{"compound": "Ti2Nb2As3", "space_group": "I213", "method": "PBEsol", "E_f [eV atom⁻¹]": -0.77}
{"compound": "CsGeI2Cl", "space_group": "Cm", "method": "HSEsol", "theoretical bandgap [eV]": 1.42}